Computed values

Within GGA-PBE, a N dopant on a C site in NbC [No. 139] (under +1.6% of biaxial strain in the (001) plane, 1 in 16) is found to have an a of 3.221 Å, a length of lattice vector c of 4.456 Å, an average distance from the impurity site to the 6 nearest atoms of 2.331 Å and a lattice volume change on a per-atom basis of -0.007 %.

Within r²SCAN, ordered Mg0.8Zn0.2O [No. 12] is found to have an a of 9.876 Å, a unit-cell parameter b of 2.980 Å, a length of lattice vector c of 7.295 Å, a D_calc of 4.313 g/cm³, a mean nearest-neighbour (NN) spacing of 2.097 Å and a conventional unit cell angle β of 119.5 deg.

WMo3S6Se2 [P3m1] was studied in PBE+D3(BJ), where its a equals 3.181 Å and its length of lattice vector c equals 24.49 Å.

TiNbRu4Al2 [No. 166] was studied in GGA-PBEsol, where its a equals 4.298 Å, its length of lattice vector c equals 21.04 Å, its D_calc equals 8.868 g/cm³, its mean nearest-neighbour (NN) spacing equals 2.610 Å and its closest atom–atom distance equals 2.594 Å.

A sheet of InSbTe3 was studied in GGA-PBE, where its a equals 4.319 Å, its unit-cell parameter b equals 7.389 Å and its thickness excluding van der Waals radii equals 7.259 Å.

VN [P63/mmc] was studied in GGA-PBE, where its a equals 2.751 Å and its length of lattice vector c equals 10.59 Å.

Within GGA-PBE, Hf3Zr2N5 [R-3m] is found to have an a of 3.230 Å and a length of lattice vector c of 39.55 Å.

Within GGA-PBEsol, As substituting for S (4-fold site) in a sheet of SrBiS2F (25% As) is found to have an a of 3.967 Å, a thickness excluding van der Waals radii of 11.56 Å, an average distance from the impurity site to the 4 nearest atoms of 2.935 Å and a per-atom area change ΔA/A0 of -1.300 %.

MoCoSi [No. 216] was studied in GGA-PBE, where its a equals 5.546 Å, its D_calc equals 7.124 g/cm³, its mean nearest-neighbour (NN) spacing equals 2.401 Å and its closest atom–atom distance equals 2.401 Å.

Within rev-vdW-DF2, an I dopant on a Se site (site 6 of 6) in ordered W0.5Mo0.5Se1.5Te0.5 [No. 156] (16.7% I) is found to have an a of 3.378 Å, a length of lattice vector c of 27.09 Å, an average distance from the impurity site to the 3 nearest atoms of 2.856 Å and a lattice volume change on a per-atom basis of 2.948 %.

Within r²SCAN+D3(BJ), a vanadium dopant on a W site in ordered W0.5Mo0.5S1.5Se0.5 [No. 156] (1 in 4) is found to have an a of 3.206 Å, a length of lattice vector c of 12.35 Å, an average distance from the impurity site to the 6 nearest atoms of 2.362 Å and a lattice volume change on a per-atom basis of -1.091 %.

ordered Ta0.5Nb0.5N [No. 187] was studied in GGA-PBE, where its a equals 2.956 Å and its length of lattice vector c equals 5.783 Å.

TiW2CN2 [No. 187] was studied in GGA-PBEsol, where its a equals 2.866 Å and its length of lattice vector c equals 8.368 Å.

Within r²SCAN, anti-CdCl2-type Cs2O is found to have an a of 4.189 Å, a length of lattice vector c of 20.26 Å, a D_calc of 4.560 g/cm³, a mean nearest-neighbour (NN) spacing of 2.851 Å and a closest atom–atom distance of 2.851 Å. Measurements on it find a = 4.256, c = 18.99 Å (anti-CdCl2 type, single crystal, single-crystal X-ray diffraction) and a density of 4.65 g/cm³ (hexagonal, 298 K).

Within GGA-PBE, Sn3GeO8 [Cmmm] is found to have an a of 6.695 Å, a unit-cell parameter b of 6.724 Å and a length of lattice vector c of 6.329 Å.

BiNbS2Se2 [No. 6] was studied in PBE+D3(BJ), where its a equals 5.706 Å, its unit-cell parameter b equals 3.673 Å, its length of lattice vector c equals 6.923 Å, its D_calc equals 5.999 g/cm³, its mean nearest-neighbour (NN) spacing equals 2.524 Å and its conventional unit cell angle β equals 91.80 deg.

Ti3CN2 [No. 12] was studied in r²SCAN, where its a equals 9.534 Å, its unit-cell parameter b equals 4.261 Å, its length of lattice vector c equals 6.030 Å, its D_calc equals 5.251 g/cm³, its mean nearest-neighbour (NN) spacing equals 2.116 Å and its conventional unit cell angle β equals 108.5 deg.

Within GGA-PBE, Sn substituting for Al (site 2 of 2) in Al2GaP3 [P3m1] (1 in 8) is found to have an a of 3.926 Å, a length of lattice vector c of 9.574 Å, an average distance from the impurity site to the 4 nearest atoms of 2.559 Å and a lattice volume change on a per-atom basis of 2.128 %.

Within GGA-PBEsol, an atomically thin sheet of Ti2Te2P is found to have an a of 3.580 Å, a unit-cell parameter b of 6.203 Å, a mean nearest-neighbour (NN) spacing of 2.572 Å, a thickness excluding van der Waals radii of 6.279 Å and an average bond length from Ti to its 6 closest atoms of 2.604 Å.

Within GGA-PBE, In substituting for Si (site 5 of 5) in SnSi5C6 [P3m1] (1 in 15) is found to have an a of 3.200 Å, a length of lattice vector c of 15.81 Å, an average distance from the impurity site to the 4 nearest atoms of 2.190 Å and a lattice volume change on a per-atom basis of 2.342 %.

ScIn3Al2N6 [P3m1] was studied in GGA-PBEsol, where its a equals 3.380 Å and its length of lattice vector c equals 16.40 Å.

Within r²SCAN, ThSi2 [I41/amd] is found to have an a of 4.141 Å, a length of lattice vector c of 14.38 Å, a D_calc of 7.767 g/cm³, a mean nearest-neighbour (NN) spacing of 2.647 Å and a closest atom–atom distance of 2.388 Å. When ThSi2 (I41/amd) is measured, a = 4.13, c = 14.35 Å (ThSi2 type) and the density is 7.96 g/cm³ (α).

Within GGA-PBEsol, a Cl dopant on a Se site in Li4SrSe2Br2 [No. 123] (1 in 8) is found to have an a of 4.494 Å, a length of lattice vector c of 11.24 Å, an average distance from the impurity site to the 4 nearest atoms of 2.474 Å and a lattice volume change on a per-atom basis of 0.007 %.

Mn2Fe3 [C2/m] was studied in LDA, where its a equals 7.971 Å, its unit-cell parameter b equals 2.399 Å, its length of lattice vector c equals 5.888 Å, its D_calc equals 9.393 g/cm³, its mean nearest-neighbour (NN) spacing equals 2.382 Å and its conventional unit cell angle β equals 119.4 deg.